First-principles data

According to DFT-HSE06, wurtzite-structure GaN with 6.25% of its cation sites occupied by B (stress-free, Ga$_{45}$B$_{3}$N$_{48}$ SQS supercell, one configuration) (remark: this method missed its lab check) has a calculated band-gap energy (counting any defect levels) of 3.40 eV.

According to HSE06 on r2SCAN+rVV10 geometries, HfO$_{2}$:Y (6.25 cat%) in the monoclinic P21/c phase with compensating V_O on 1.56% of sites (in-plane lattice fixed to the polar phase's (001) plane at -1% biaxial strain, most stable orientation of this phase, one Hf$_{30}$Y$_{2}$O$_{63}$ special quasirandom structure) (remark: not checked against measurements) has a calculated band-gap energy (counting any defect levels) of 5.15 eV.

According to DFT-HSE06, Pca2₁ Hf$_{0.5}$Zr$_{0.5}$O$_{2}$ with 6.25% Al on cation sites, compensated by vacancies on 1.56% of O sites (stress-free, Hf$_{15}$Zr$_{15}$Al$_{2}$O$_{63}$ SQS supercell, one configuration) (remark: not checked against measurements) has a calculated band-gap energy (counting any defect levels) of 5.22 eV.

According to r2SCAN+rVV10, polar orthorhombic (Pca21) HfO2 ((101) film at -1% biaxial strain) (remark: not checked against measurements) has a calculated band-gap energy of 4.98 eV.

At the HSE06 on r2SCAN+rVV10 geometries level, polar orthorhombic (Pca21) ZrO2 with Si on 3.12% of the cation sites and uncompensated vacancies on 3.12% of the O sites (stress-free, one quasi-random Zr31SiO62 cell, uniform polarization reversal through the tetragonal structure) shows a calculated band-gap energy (at the transition state) of 1.96 eV.

At the rev-vdW-DF2 level, a 5-layer stack of BN in Ab Ca Ab Bc Cb stacking (stacking sequence read from the bottom up, capital letters denote anions) (remark: not checked against measurements) shows a calculated band-gap energy of 4.06 eV.

At the DFT (LDA) level, Pca2₁ ZrO$_{2}$ with 3.12% Ba on cation sites, compensated by vacancies on 1.56% of O sites (in-plane lattice fixed to the polar phase's (001) plane at -1% biaxial strain, most stable orientation of this phase, one Zr$_{31}$BaO$_{63}$ special quasirandom structure) (remark: not checked against measurements) shows a calculated band-gap energy (counting any defect levels) of 3.74 eV.

At the DFT-r2SCAN level, layered hexagonal (held flat) GaN with B on 4.17% of the cation sites (clamped to the wurtzite phase's (0001) plane at +3% biaxial strain, one quasi-random Ga46B2N48 cell) (remark: the same calculation in HSE06 missed its lab check) shows a calculated band-gap energy (counting any defect levels) of 2.09 eV.

At the r2SCAN+rVV10 level, rutile TiO2 with 2 Y for Ti and 2 interstitial H in 8 formula units (lowest arrangement found, stress-free, space group Ima2) (remark: not checked against measurements) shows a calculated band-gap energy of 2.84 eV.

According to DFT (LDA), wurtzite GaN doped with Ti (18.8% of cation sites), charge-compensated by cation vacancies (6.25% of cation sites) (stress-free, Ga$_{36}$Ti$_{9}$N$_{48}$ SQS supercell, one configuration) (remark: the same calculation in HSE06 missed its lab check) has a calculated band-gap energy (counting any defect levels) of 1.86 eV.

According to DD-PBE0 on r2SCAN+rVV10 geometries, rutile-phase TiO$_{2}$ containing 2 Al in place of Ti and 1 vacant O site per 16 formula units (lowest arrangement found, (001) film at -1% biaxial strain, space group Fmm2) (remark: not checked against measurements; the rutile cell can't hold a distortion that may lower it) has a calculated band-gap energy of 3.31 eV.

According to DFT-PBEsol, cubic rocksalt (B1) AlN with calcium and hafnium substituting 4.17% and 4.17% of the cations, respectively (stress-free, Al$_{44}$Ca$_{2}$Hf$_{2}$N$_{48}$ SQS supercell, one configuration) (remark: the same calculation in HSE06 missed its lab check) has a calculated band-gap energy (counting any defect levels) of 2.80 eV.

At the DFT-r2SCAN level, cerium-doped ZrO$_{2}$, monoclinic P21/c polymorph, 12.5% cation-site doping (in-plane lattice fixed to the polar phase's (001) plane at 0% biaxial strain, most stable orientation of this phase, one Zr$_{28}$Ce$_{4}$O$_{64}$ special quasirandom structure) (remark: not checked against measurements) shows a calculated band-gap energy (counting any defect levels) of 2.45 eV.

According to r2SCAN+rVV10, Pca2₁ HfO$_{2}$ with 6.25% Al on cation sites, compensated by vacancies on 1.56% of O sites ((001) film, in-plane biaxial strain 0%, a single quasi-random Hf$_{30}$Al$_{2}$O$_{63}$ configuration) (remark: not checked against measurements) has a calculated band-gap energy (counting any defect levels) of 4.26 eV.

At the DFT-HSE06 level, Zn/W co-substituted Pca2₁ ZrO$_{2}$ (Zn on 3.12% of cation sites, W on 3.12% of cation sites) (stress-free, Zr$_{30}$ZnWO$_{64}$ SQS supercell, one configuration) (remark: not checked against measurements) shows a calculated band-gap energy (counting any defect levels) of 4.08 eV.

According to DFT (LDA), layered hexagonal (held flat) AlN with La on 16.7% of the cation sites (clamped to the wurtzite phase's (0001) plane at 0% biaxial strain, one quasi-random Al40La8N48 cell) (remark: the same calculation in HSE06 missed its lab check) has a calculated band-gap energy (counting any defect levels) of 1.83 eV.

According to HSE06 on r2SCAN+rVV10 geometries, an AcBbA BcCaB-stacked α-In$_{2}$Se$_{3}$ bilayer with the fourfold-coordinated sides facing inward (with +2% biaxial strain applied, stacking notation starts at the bottom, capitals mark anions) (remark: not checked against measurements; a layer's own planes slip at some shifts, so it may keep its form only by symmetry) has a calculated band-gap energy of 1.20 eV.

At the HSE06 on r2SCAN+rVV10 geometries level, co-substituted orthorhombic HfO$_{2}$ (space group Pbcn, No. 60) with 3.12% Gd occupancy of the cation sites and 1.56% F occupancy of the anion sites (stress-free, Hf$_{31}$GdO$_{63}$F SQS supercell, one configuration) (remark: not checked against measurements; 4f levels left out) shows a calculated band-gap energy (counting any defect levels) of 6.57 eV.

According to HSE06 on r2SCAN+rVV10 geometries, Hf$_{0.5}$Zr$_{0.5}$O$_{2}$ in the tetragonal P42/nmc phase with 6.25% silicon substitution on the cation sublattice (in-plane lattice fixed to the polar phase's (001) plane at -2% biaxial strain, most stable orientation of this phase, one Hf$_{15}$Zr$_{15}$Si$_{2}$O$_{64}$ special quasirandom structure) (remark: not checked against measurements; the tetragonal cell is distorted, and is tetragonal only on average) has a calculated band-gap energy (counting any defect levels) of 5.75 eV.

According to HSE06 on r2SCAN+rVV10 geometries, anatase TiO2 with 1 Nd for Ti and 1 F for O in 8 formula units (lowest arrangement found, stress-free, space group Cm) (remark: not checked against measurements; its symmetry isn't settled; 4f levels left out) has a calculated band-gap energy of 3.73 eV.

According to HSE06 on r2SCAN+rVV10 geometries, Te-doped polar orthorhombic ZrO$_{2}$ (Pca2₁) with Te on 12.5% of cation sites (stress-free, Zr$_{28}$Te$_{4}$O$_{64}$ SQS supercell, one configuration) (remark: not checked against measurements) has a calculated band-gap energy (counting any defect levels) of 4.18 eV.

At the HSE06 on r2SCAN+rVV10 geometries level, TiO$_{2}$ in the anatase structure with Ti-site substitution of 7 Ge per 8 f.u. (single SQS, zero stress, space group P$\bar{4}$2m) (remark: not checked against measurements) shows a calculated band-gap energy of 4.82 eV.

According to DD-PBE0 on r2SCAN+rVV10 geometries, perovskite SrTiO$_{3}$ with 1 Bi and 1 Li both substituting for Sr per 4 formula units (Pm-symmetry configuration, lowest in energy of those found, stress σ = 0) (remark: not checked against measurements) has a calculated band-gap energy of 3.87 eV.

According to DD-PBE0 on r2SCAN+rVV10 geometries, TiO$_{2}$ in the anatase structure with Ti-site substitution of 1 Si per 8 f.u. (epitaxial (101) film, 0% in-plane biaxial strain, P$\bar{4}$2m symmetry) (remark: not checked against measurements) has a calculated band-gap energy of 3.23 eV.